Relaxed structures from a DFT study of a Ga vacancy near the interface of Al2SiO5 on GaN(0001)

They can include metastable forms and reference structures, such as a clean host or a free molecule. Learned potentials proposed many of the starting structures, and made any amorphous part.

A periodic cell (Al30Ga74H4N75O76Si15, charge +4, net moment 1 μB), relaxed in r2SCAN:
274
Lattice="11.4785 0 0 -0.4415 11.47 0 0.5053 -0.5656 23.5528" pbc="T T T"
N 3.625 0.92 0.046
N 0.499 1.668 0.027
N 8.132 5.533 0.015
N 10.37 7.839 0.021
N 1.019 10.149 0.045
N 9.412 10.88 0.015
N 2.72 3.965 0.052
N 3.926 7.943 0.337
N 4 9.071 0.317
Ga 8.542 0.764 0.48
Ga 5.434 1.417 0.531
Ga 7.623 3.711 0.529
Ga 10.73 3.021 0.622
Ga 1.503 5.368 0.613
Ga 9.981 5.999 0.588
Ga 9.016 9.081 0.62
Ga 6.188 9.931 0.633
Ga 2.228 2.205 0.692
Ga 4.455 4.202 0.682
Ga 7.085 6.94 0.695
Ga 0.673 8.316 0.652
Ga -0.337 11.399 0.706
Ga 2.641 10.736 0.762
N 8.503 0.693 2.448
N 5.425 1.444 2.491
N 7.637 3.741 2.492
N 4.544 4.517 2.538
N 9.858 6.042 2.533
N 6.761 6.799 2.545
N 5.882 9.902 2.52
N 2.323 2.21 2.605
N 10.725 2.987 2.562
N 1.466 5.314 2.559
N 0.601 8.341 2.576
N 8.974 9.099 2.564
N 2.782 10.64 2.626
N -0.316 11.382 2.615
N 3.676 7.59 2.866
Ga 6.764 0.219 3.206
Ga 8.956 2.471 3.177
Ga 5.897 3.222 3.187
Ga 2.748 4.016 3.231
Ga 11.175 4.769 3.211
Ga 8.108 5.496 3.201
Ga 5.02 6.268 3.215
Ga 10.297 7.823 3.217
Ga 7.21 8.606 3.228
Ga 9.377 10.89 3.217
Ga 3.674 0.974 3.259
Ga 0.548 1.707 3.26
Ga 1.862 7.058 3.279
Ga 4.138 9.416 3.272
Ga 0.995 10.109 3.287
N 6.745 0.182 5.136
N 8.945 2.463 5.119
N 5.855 3.23 5.12
N 11.165 4.761 5.147
N 8.07 5.525 5.132
N 4.983 6.281 5.146
N 7.178 8.591 5.148
N 3.651 0.94 5.182
N 0.556 1.698 5.188
N 2.764 3.995 5.159
N 1.881 7.063 5.205
N 10.284 7.83 5.155
N 4.104 9.372 5.192
N 1.003 10.12 5.204
N 9.38 10.886 5.152
Ga 11.582 -0.084 5.843
Ga 8.509 0.692 5.81
Ga 5.419 1.453 5.811
Ga 2.32 2.213 5.838
Ga 10.704 2.98 5.801
Ga 7.624 3.733 5.784
Ga 4.53 4.499 5.803
Ga 1.443 5.268 5.826
Ga 9.842 6.04 5.789
Ga 6.744 6.799 5.801
Ga 3.662 7.565 5.822
Ga 8.951 9.098 5.811
Ga 5.872 9.873 5.834
Ga 0.557 8.34 5.857
Ga 2.762 10.629 5.864
N 8.5 0.683 7.746
N 5.401 1.449 7.742
N 10.702 2.97 7.743
N 7.61 3.726 7.723
N 4.509 4.501 7.736
N 9.834 6.036 7.722
N 6.714 6.794 7.733
N 3.651 7.554 7.749
N 11.57 -0.098 7.79
N 2.311 2.197 7.786
N 1.441 5.269 7.757
N 0.561 8.345 7.793
N 8.936 9.087 7.751
N 5.848 9.861 7.764
N 2.752 10.605 7.805
Ga 8.058 5.524 8.329
Ga 6.732 0.184 8.388
Ga 3.651 0.919 8.418
Ga 0.528 1.687 8.409
Ga 8.941 2.463 8.392
Ga 5.833 3.239 8.377
Ga 2.754 3.994 8.411
Ga 11.152 4.755 8.371
Ga 4.949 6.274 8.419
Ga 1.892 7.056 8.411
Ga 10.267 7.817 8.396
Ga 7.17 8.572 8.401
Ga 4.088 9.316 8.437
Ga 9.353 10.865 8.429
Ga 0.979 10.126 8.476
N 6.717 0.197 10.318
N 5.809 3.247 10.314
N 11.156 4.748 10.313
N 8.06 5.528 10.251
N 1.884 7.055 10.341
N 10.277 7.805 10.337
N 7.149 8.553 10.338
N 3.645 0.901 10.377
N 0.505 1.672 10.373
N 8.941 2.47 10.353
N 2.728 3.98 10.371
N 4.925 6.249 10.369
N 4.082 9.284 10.376
N 9.305 10.856 10.385
N 0.952 10.145 10.476
Ga 5.408 1.452 10.942
Ga 2.29 2.176 10.9
Ga 7.589 3.773 10.867
Ga 9.815 6.023 10.872
Ga 6.706 6.76 10.907
Ga 8.453 0.694 10.995
Ga 10.696 2.992 10.964
Ga 4.491 4.49 11.034
Ga 1.427 5.29 10.954
Ga 0.557 8.307 10.966
Ga 8.906 9.035 11.037
Ga 5.843 9.859 10.952
Ga 2.789 10.568 11.031
Ga 11.469 -0.086 11.051
Ga 3.632 7.519 11.125
H 9.05 8.92 12.557
O 7.557 3.782 12.716
O 9.763 5.651 12.718
O 6.788 6.361 12.693
O 6.011 10.197 12.698
O 5.47 1.782 12.812
O 2.259 1.925 12.772
O 1.166 5.462 12.842
O 0.823 8.148 12.813
O 3.141 10.311 12.81
O 11.033 0.326 12.915
O 8.34 0.994 12.892
O 11.117 3.13 12.862
O 4.114 4.108 12.88
O 3.522 7.098 12.909
Al 7.125 2.214 13.43
Al 0.585 1.728 13.477
Al 11.14 4.806 13.454
Al 8.154 5.394 13.508
Al 3.874 2.175 13.59
Al 2.068 6.717 13.768
Al 9.486 0.091 13.956
Si 0.396 8.817 14.226
Si 6.36 9.992 14.223
Al 6.259 6.97 14.294
O 8.052 10.043 14.325
Si 2.673 10.687 14.262
Si 4.159 4.734 14.396
O 1.079 10.297 14.353
O 3.725 0.707 14.648
O 8.038 6.949 14.661
O 10.369 8.809 14.665
O 5.882 8.56 14.771
O 8.709 4.415 14.868
O 5.451 5.527 14.856
O 2.847 5.517 15.048
Al 8.711 8.52 15.037
O 0.845 1.706 15.141
O 7.146 2.272 15.124
O 3.904 3.219 15.092
O 1.092 7.59 15.14
O 6.322 -0.335 15.225
O 11.208 5.173 15.236
O 9.848 0.638 15.553
O 3.236 10.084 15.708
Si 9.771 4.688 15.963
Al 4.922 0.037 16.097
Al 0.867 0.696 16.476
Al 11.512 6.748 16.454
Si 6.629 2.441 16.585
Al 3.372 2.499 16.745
O 5.147 1.707 16.802
O 10.072 3.296 16.801
O 8.609 8.706 16.776
O 1.748 3.495 16.909
Al 2.701 5.085 16.858
O 9.724 6.071 16.868
O 0.587 10.464 16.901
Al 9.428 1.382 17.018
O 2.575 0.896 17.126
O 6.59 3.917 17.192
Al 2.474 10.533 17.294
O 1.416 6.167 17.427
O 3.842 6.679 17.503
O 7.717 1.657 17.619
Al 11.688 3.207 17.637
O 6.72 6.928 17.597
O 11.109 8.033 17.626
O 3.907 3.973 17.711
O 11.294 1.384 17.882
O 4.13 10.841 17.875
Al 8.489 6.844 18.009
Si 8.23 9.634 18.036
Si 0.305 9.37 18.093
O 6.728 10.109 18.064
O 9.466 -0.363 18.216
Si 5.279 6.962 18.24
O 1.964 9.051 18.248
Al 2.37 7.312 18.401
Al 5.466 4.108 18.475
Al 5.277 10.067 18.882
O 11.34 4.22 18.999
O 4.812 8.32 19.112
O 8.472 8.363 19.126
O 8.825 5.426 19.212
Al 10.777 0.19 19.265
O 5.374 5.679 19.33
O 11.229 10.195 19.331
Al 7.564 2.074 19.443
O 9.238 2.671 19.422
Si 9.832 4.239 19.599
O 6.141 3.087 19.73
O 2.31 7.063 20.068
O 7.515 0.605 20.416
O 5.505 10.116 20.744
O 10.738 0.99 20.883
Al 8.146 8.196 20.92
Al 5.679 6.022 21.038
Al 4.675 8.453 20.954
O 6.471 7.575 21.062
O 10.265 3.933 21.218
O 1.847 -0.343 21.302
O 1.493 2.598 21.28
O 2.523 4.738 21.25
O 9.558 7.278 21.276
O 8.153 9.894 21.285
O 7.774 2.828 21.412
O 0.477 6.041 21.399
O 0.446 8.622 21.426
Si 6.875 10.838 21.404
Al 9.475 2.285 21.465
O 4.641 2.372 21.476
Si 2.526 6.361 21.508
O 4.195 6.791 21.531
O 3.179 9.203 21.528
Si 6.149 3.062 21.629
Al 0.578 4.25 21.552
Al 0.884 1.017 21.714
Al 3.142 3.179 21.742
Si 11.039 7.311 21.823
Si 1.661 9.634 21.826
O 5.926 4.662 22.019
H 8.65 5.017 22.548
H 9.911 10.267 22.547
H 4.071 0.338 22.578
N 7.193 -0.403 23.221
N 2.328 6.535 23.298
N 9.505 1.948 23.373
N 6.345 2.624 23.479
N 11.779 4.176 23.485
N 7.776 8.037 23.497

A periodic cell (Al30Ga74H4N75O76Si15, charge +4, net moment 1 μB), relaxed in r2SCAN:
274
Lattice="11.4785 0 0 -0.4415 11.47 0 0.5053 -0.5656 23.5528" pbc="T T T"
N 3.631 0.879 0.038
N 0.496 1.656 0.026
N 2.714 3.93 0.033
N 8.138 5.505 0.008
N 10.355 7.83 0.025
N 1.021 10.14 0.031
N 9.417 10.87 0.02
Ga 8.503 0.708 0.489
Ga 5.438 1.377 0.539
Ga 7.62 3.685 0.519
N 4.086 9.062 0.512
Ga 10.708 2.987 0.617
Ga 4.46 4.194 0.633
Ga 1.473 5.275 0.615
Ga 9.978 5.987 0.585
Ga 8.988 9.088 0.625
Ga 2.243 2.153 0.678
Ga 7.121 6.933 0.675
Ga 0.654 8.344 0.654
Ga 5.984 9.787 0.672
Ga 2.732 10.62 0.684
Ga -0.324 11.384 0.703
N 3.409 8.205 1.162
N 3.718 7.727 2.413
N 8.532 0.709 2.46
N 5.441 1.459 2.5
N 7.649 3.751 2.486
N 4.553 4.562 2.492
N 1.49 5.328 2.544
N 9.878 6.05 2.529
N 6.802 6.823 2.532
N 2.338 2.225 2.593
N 10.74 3 2.558
N 0.623 8.354 2.57
N 9.005 9.11 2.569
N 5.948 9.932 2.601
N 2.806 10.665 2.604
N -0.295 11.392 2.614
Ga 5.065 6.303 3.146
Ga 6.803 0.248 3.22
Ga 3.684 0.983 3.243
Ga 8.972 2.482 3.174
Ga 5.906 3.242 3.171
Ga 2.771 4.023 3.211
Ga 11.189 4.778 3.208
Ga 8.128 5.501 3.196
Ga 1.902 7.081 3.221
Ga 10.319 7.833 3.214
Ga 7.25 8.632 3.244
Ga 9.4 10.903 3.219
Ga 0.564 1.718 3.251
Ga 4.204 9.522 3.302
Ga 1.034 10.135 3.271
N 8.962 2.482 5.118
N 5.865 3.259 5.106
N 2.782 4.013 5.137
N 11.185 4.78 5.14
N 8.083 5.541 5.125
N 4.98 6.328 5.066
N 1.926 7.087 5.139
N 6.763 0.211 5.153
N 3.667 0.958 5.175
N 0.573 1.715 5.181
N 10.308 7.842 5.151
N 7.205 8.605 5.163
N 4.12 9.383 5.189
N 1.024 10.137 5.193
N 9.398 10.902 5.155
Ga 0.122 -0.068 5.837
Ga 8.529 0.711 5.814
Ga 5.431 1.479 5.807
Ga 2.337 2.231 5.828
Ga 10.723 2.996 5.797
Ga 7.637 3.75 5.777
Ga 4.544 4.535 5.772
Ga 1.467 5.294 5.799
Ga 9.856 6.056 5.784
Ga 6.751 6.818 5.783
Ga 3.68 7.588 5.812
Ga 0.587 8.354 5.832
Ga 8.977 9.113 5.816
Ga 5.898 9.894 5.836
Ga 2.776 10.651 5.861
N 8.517 0.701 7.749
N 5.413 1.47 7.739
N 10.717 2.987 7.738
N 7.622 3.742 7.716
N 4.523 4.528 7.71
N 1.457 5.292 7.733
N 9.846 6.051 7.715
N 6.72 6.808 7.717
N 3.666 7.572 7.736
N 11.587 -0.083 7.784
N 2.325 2.217 7.778
N 0.581 8.357 7.772
N 8.954 9.103 7.753
N 5.863 9.88 7.764
N 2.768 10.623 7.801
Ga 8.068 5.54 8.321
Ga 6.746 0.204 8.386
Ga 3.664 0.938 8.414
Ga 0.543 1.704 8.403
Ga 8.955 2.482 8.39
Ga 5.842 3.262 8.367
Ga 2.768 4.015 8.396
Ga 11.168 4.773 8.36
Ga 4.961 6.291 8.414
Ga 1.906 7.073 8.403
Ga 10.286 7.831 8.387
Ga 7.184 8.586 8.396
Ga 4.103 9.334 8.434
Ga 9.369 10.882 8.429
Ga 0.994 10.139 8.468
N 8.069 5.544 10.244
N 6.729 0.214 10.317
N 5.816 3.266 10.306
N 11.168 4.764 10.304
N 1.894 7.07 10.334
N 10.289 7.818 10.327
N 7.161 8.568 10.335
N 3.655 0.916 10.374
N 0.516 1.687 10.368
N 8.951 2.487 10.351
N 2.738 3.998 10.36
N 4.934 6.265 10.364
N 4.094 9.299 10.373
N 9.316 10.873 10.384
N 0.963 10.158 10.468
Ga 5.419 1.47 10.938
Ga 2.301 2.193 10.895
Ga 7.596 3.788 10.863
Ga 9.824 6.037 10.866
Ga 6.716 6.775 10.904
Ga 11.48 -0.072 11.048
Ga 8.465 0.711 10.997
Ga 10.708 3.008 10.959
Ga 4.499 4.505 11.033
Ga 1.436 5.306 10.951
Ga 0.566 8.322 10.962
Ga 8.92 9.049 11.032
Ga 5.855 9.876 10.953
Ga 2.798 10.582 11.029
Ga 3.641 7.535 11.122
H 9.072 8.938 12.552
O 7.558 3.792 12.712
O 9.765 5.659 12.713
O 6.795 6.371 12.689
O 6.008 10.223 12.701
O 5.476 1.791 12.81
O 2.265 1.934 12.767
O 1.168 5.471 12.84
O 0.809 8.157 12.809
O 3.132 10.31 12.81
O 11.039 0.335 12.914
O 8.35 1.008 12.898
O 11.124 3.142 12.857
O 4.118 4.115 12.878
O 3.522 7.108 12.904
Al 7.13 2.226 13.434
Al 0.591 1.739 13.472
Al 11.14 4.817 13.455
Al 8.158 5.402 13.508
Al 3.88 2.172 13.59
Al 2.074 6.719 13.77
Al 9.493 0.096 13.959
Si 0.389 8.817 14.227
Si 6.363 9.999 14.223
Al 6.26 6.973 14.291
O 8.056 10.046 14.322
Si 2.669 10.687 14.264
Si 4.164 4.732 14.397
O 1.073 10.297 14.357
O 3.727 0.704 14.647
O 8.036 6.953 14.668
O 10.367 8.798 14.688
O 5.881 8.564 14.759
O 8.708 4.413 14.863
O 5.457 5.526 14.851
O 2.851 5.516 15.049
O 0.846 1.709 15.136
O 7.131 2.277 15.13
O 3.905 3.217 15.092
O 1.094 7.588 15.133
Al 8.703 8.526 15.06
O 6.327 -0.343 15.247
O 11.194 5.182 15.239
O 9.86 0.628 15.565
O 3.229 10.084 15.714
Si 9.759 4.684 15.97
Al 4.922 0.018 16.116
Al 11.5 6.743 16.441
Al 0.842 0.688 16.464
Si 6.613 2.432 16.594
Al 3.361 2.489 16.742
O 5.133 1.694 16.81
O 10.063 3.294 16.809
O 8.567 8.724 16.794
O 1.737 3.49 16.911
Al 2.693 5.075 16.856
O 9.702 6.062 16.881
O 0.569 10.459 16.897
Al 9.414 1.349 17.038
O 2.557 0.89 17.124
O 6.578 3.903 17.214
Al 2.457 10.533 17.299
O 1.411 6.165 17.411
O 3.848 6.68 17.514
O 7.695 1.632 17.623
Al 11.678 3.194 17.642
O 11.092 8.024 17.61
O 3.899 3.965 17.712
O 6.702 6.898 17.662
O 11.279 1.37 17.884
O 4.114 10.818 17.895
Al 8.473 6.809 18.049
Si 0.284 9.36 18.082
Si 8.2 9.618 18.078
O 9.436 -0.367 18.234
O 1.944 9.046 18.242
O 6.7 10.099 18.154
Si 5.259 6.95 18.304
Al 2.368 7.316 18.373
Al 5.45 4.099 18.496
Al 5.23 10.036 18.942
O 11.331 4.188 19.023
O 8.813 5.388 19.224
O 4.788 8.292 19.19
O 8.457 8.334 19.154
Al 10.762 0.175 19.273
O 11.199 10.172 19.322
Al 7.543 2.042 19.446
O 9.218 2.634 19.421
O 5.324 5.655 19.388
Si 9.813 4.199 19.608
O 6.123 3.058 19.739
O 2.311 7.024 20.029
O 7.526 0.631 20.519
O 5.488 10.112 20.803
O 10.714 0.972 20.888
Al 8.115 8.168 20.964
Al 5.61 6.005 21.104
O 6.434 7.541 21.119
Al 4.656 8.449 21.069
O 10.248 3.897 21.223
O 2.518 4.7 21.212
O 1.793 -0.358 21.285
O 1.475 2.572 21.268
O 9.532 7.232 21.288
O 8.14 9.875 21.286
O 7.77 2.901 21.423
O 0.476 6.02 21.399
O 0.417 8.596 21.414
Al 9.435 2.248 21.472
O 4.63 2.329 21.476
Al 0.556 4.21 21.527
Si 2.494 6.319 21.451
O 3.125 9.206 21.467
Si 6.866 10.819 21.464
Si 6.135 3.033 21.639
O 4.136 6.785 21.646
Al 0.854 1.002 21.718
Al 3.13 3.14 21.723
Si 11.016 7.292 21.828
Si 1.624 9.625 21.811
O 5.837 4.624 22.07
H 8.662 4.983 22.541
H 4.105 0.327 22.569
H 9.91 10.259 22.552
N 2.152 6.448 23.231
N 7.178 -0.47 23.27
N 9.483 1.904 23.375
N 6.344 2.58 23.475
N 11.757 4.145 23.47
N 7.759 8.038 23.508

A periodic cell (Al30Ga74H4N75O76Si15, charge +1), relaxed in r2SCAN:
274
Lattice="11.4785 0 0 -0.4415 11.47 0 0.5053 -0.5656 23.5528" pbc="T T T"
N 3.627 0.953 0.05
N 0.502 1.664 0.037
N 10.295 7.877 0.008
N 7.087 8.694 0.043
N 9.421 10.889 0.029
N 2.72 3.977 0.09
N 8.087 5.582 0.058
N 1.136 10.158 0.06
Ga 8.474 0.722 0.472
Ga 5.417 1.529 0.497
Ga 10.726 3.01 0.636
Ga 7.599 3.761 0.586
Ga 1.455 5.358 0.574
Ga 9.927 6.04 0.573
N 4.805 6.517 0.603
Ga 6.838 6.942 0.624
Ga 0.666 8.338 0.587
Ga 8.856 9.103 0.596
Ga 5.541 9.683 0.618
Ga 3.047 10.527 0.612
Ga 2.266 2.184 0.694
Ga 4.446 4.51 0.726
Ga -0.271 11.36 0.692
N 4.485 7.533 1.267
N 8.499 0.668 2.461
N 5.435 1.426 2.481
N 7.64 3.726 2.538
N 1.473 5.266 2.545
N 9.882 6.027 2.539
N 3.786 7.501 2.495
N 0.631 8.311 2.542
N 2.324 2.175 2.619
N 10.731 2.964 2.583
N 6.801 6.758 2.6
N 8.977 9.08 2.567
N 5.855 9.845 2.592
N 2.799 10.598 2.594
N -0.311 11.357 2.613
N 4.548 4.443 2.655
Ga 6.75 0.155 3.158
Ga 3.679 0.912 3.206
Ga 0.557 1.674 3.244
Ga 8.954 2.438 3.165
Ga 5.894 3.17 3.203
Ga 2.76 3.966 3.231
Ga 11.183 4.752 3.194
Ga 8.129 5.501 3.197
Ga 1.9 7.014 3.174
Ga 10.314 7.818 3.177
Ga 7.204 8.579 3.192
Ga 1.039 10.098 3.216
Ga 9.379 10.866 3.186
Ga 5.101 6.165 3.303
Ga 4.12 9.368 3.253
N 6.752 0.161 5.133
N 8.96 2.443 5.126
N 11.183 4.747 5.147
N 1.928 7.048 5.127
N 10.31 7.815 5.143
N 9.395 10.87 5.146
N 3.664 0.915 5.169
N 0.568 1.675 5.192
N 5.875 3.204 5.154
N 2.77 3.969 5.179
N 8.094 5.504 5.155
N 4.995 6.265 5.2
N 7.199 8.571 5.159
N 4.097 9.321 5.186
N 1.018 10.103 5.174
Ga 11.598 -0.112 5.818
Ga 8.516 0.668 5.784
Ga 5.427 1.424 5.795
Ga 2.334 2.183 5.822
Ga 10.721 2.962 5.781
Ga 7.643 3.715 5.778
Ga 4.54 4.467 5.804
Ga 1.464 5.263 5.792
Ga 9.864 6.029 5.771
Ga 6.773 6.79 5.798
Ga 3.672 7.546 5.827
Ga 0.593 8.324 5.803
Ga 8.968 9.082 5.783
Ga 5.875 9.846 5.796
Ga 2.773 10.605 5.831
N 8.518 0.671 7.74
N 5.404 1.44 7.743
N 10.719 2.965 7.736
N 7.627 3.718 7.731
N 4.524 4.492 7.745
N 1.458 5.271 7.742
N 9.858 6.03 7.72
N 6.732 6.785 7.74
N 8.959 9.079 7.743
N 11.59 -0.113 7.79
N 2.323 2.187 7.79
N 3.662 7.546 7.762
N 0.592 8.339 7.769
N 5.852 9.851 7.754
N 2.766 10.598 7.796
Ga 8.08 5.519 8.314
Ga 6.742 0.178 8.355
Ga 3.658 0.905 8.418
Ga 0.539 1.678 8.393
Ga 8.959 2.454 8.373
Ga 5.846 3.227 8.366
Ga 2.766 3.99 8.393
Ga 11.173 4.748 8.354
Ga 4.967 6.266 8.409
Ga 1.904 7.049 8.407
Ga 10.298 7.815 8.369
Ga 7.187 8.57 8.371
Ga 4.093 9.316 8.436
Ga 9.371 10.855 8.418
Ga 1.006 10.119 8.475
N 8.084 5.538 10.242
N 6.724 0.211 10.287
N 8.958 2.476 10.34
N 5.824 3.251 10.311
N 11.177 4.747 10.31
N 1.901 7.053 10.345
N 10.314 7.809 10.318
N 7.167 8.559 10.314
N 3.644 0.901 10.391
N 0.508 1.677 10.365
N 2.746 3.994 10.361
N 4.946 6.252 10.367
N 4.085 9.292 10.394
N 9.321 10.854 10.395
N 0.986 10.155 10.505
Ga 7.607 3.781 10.843
Ga 5.409 1.454 10.932
Ga 2.291 2.193 10.883
Ga 9.84 6.031 10.852
Ga 6.727 6.771 10.886
Ga 5.862 9.868 10.907
Ga 8.456 0.701 10.971
Ga 10.706 2.996 10.97
Ga 4.508 4.496 11.031
Ga 1.442 5.29 10.959
Ga 0.585 8.314 10.975
Ga 8.926 9.024 11.019
Ga 11.488 -0.077 11.056
Ga 3.652 7.517 11.123
Ga 2.824 10.58 11.123
H 9.063 8.794 12.525
O 6.039 10.272 12.633
O 7.563 3.822 12.693
O 9.783 5.679 12.706
O 6.819 6.41 12.681
O 5.441 1.808 12.796
O 2.22 2.079 12.75
O 0.909 8.177 12.82
O 11.058 0.357 12.922
O 8.337 1.054 12.854
O 11.093 3.155 12.885
O 4.144 4.167 12.896
O 1.176 5.47 12.857
O 3.548 7.098 12.909
O 3.274 10.422 12.909
Al 7.1 2.252 13.392
Al 0.596 1.767 13.505
Al 11.139 4.834 13.471
Al 8.171 5.432 13.484
Al 3.853 2.246 13.59
Al 2.102 6.712 13.778
Al 9.484 0.171 13.933
Si 6.409 10.055 14.146
Si 0.502 8.843 14.245
O 8.1 10.086 14.172
Al 6.321 7.041 14.285
Si 4.225 4.787 14.419
Si 2.82 10.812 14.386
O 1.27 10.248 14.463
O 8.098 7.032 14.626
O 10.454 8.901 14.601
O 3.452 0.907 14.657
O 5.905 8.635 14.705
O 5.504 5.612 14.85
O 8.702 4.483 14.868
Al 8.792 8.611 14.948
O 7.093 2.368 15.067
O 4.026 3.276 15.114
O 2.892 5.536 15.074
O 1.124 7.57 15.146
O 6.383 -0.277 15.162
O 0.74 1.693 15.183
O 11.184 5.24 15.258
O 9.698 0.711 15.538
O 3.466 10.286 15.869
Si 9.745 4.748 15.984
Al 0.943 0.743 16.548
Si 6.598 2.453 16.538
Al 11.549 6.761 16.478
Al 5.459 -0.292 16.601
O 8.603 8.994 16.618
Al 3.475 2.425 16.698
O 5.205 1.575 16.817
O 10.069 3.342 16.78
O 1.738 3.504 16.877
Al 2.708 5.059 16.891
O 9.683 6.108 16.922
O 0.674 10.51 16.925
Al 9.417 1.474 17.021
O 6.537 3.931 17.134
O 2.578 0.964 17.275
Al 2.564 10.638 17.422
O 7.676 1.642 17.528
O 1.439 6.176 17.473
Al 11.686 3.216 17.63
O 3.861 6.74 17.57
O 6.725 6.954 17.591
O 11.115 8.085 17.562
O 3.918 3.936 17.71
O 6.506 10.175 17.799
O 11.255 1.386 17.872
Si 8.091 9.746 17.901
Al 8.435 6.77 18.124
Si 0.328 9.4 18.078
O 4.141 10.876 18.209
O 9.305 -0.278 18.275
Si 5.3 7.039 18.306
O 1.972 9.061 18.294
Al 5.483 4.118 18.483
Al 2.391 7.319 18.493
O 11.277 4.155 19.021
O 8.329 8.479 19.007
O 4.918 8.389 19.203
Al 5.43 10.297 19.221
Al 10.693 0.194 19.273
O 9.145 2.603 19.301
O 8.782 5.373 19.256
O 5.406 5.698 19.325
O 11.15 10.206 19.276
Al 7.485 1.902 19.396
Si 9.759 4.133 19.606
O 6.189 3.051 19.664
O 6.928 0.283 20.001
O 2.354 6.979 20.149
O 10.7 0.961 20.906
Al 8.108 8.393 20.861
Al 5.853 6.012 21.021
O 6.55 7.587 21.022
Al 4.701 8.388 21.073
O 5.454 10.001 21.054
O 10.139 3.801 21.216
O 9.504 7.522 21.226
O 8.12 10.111 21.171
O 1.828 -0.38 21.29
O 7.688 2.21 21.325
O 1.454 2.593 21.286
O 2.458 4.742 21.287
O 11.601 5.96 21.263
O 4.637 2.507 21.437
O 0.455 8.593 21.429
O 3.137 9.087 21.481
Si 6.768 10.924 21.489
Al 9.462 2.181 21.597
Si 6.199 3.015 21.609
Al 0.492 4.271 21.561
Si 2.681 6.342 21.604
O 4.335 6.689 21.617
Al 0.888 0.993 21.731
O 6.444 4.619 21.727
Al 3.096 3.193 21.793
Si 10.968 7.322 21.801
Si 1.669 9.599 21.853
H 4.079 0.38 22.583
H 8.574 5.031 22.591
H 9.931 10.272 22.562
N 7.222 -0.18 23.175
N 2.232 6.501 23.258
N 9.484 1.965 23.458
N 6.306 2.791 23.483
N 11.715 4.173 23.484
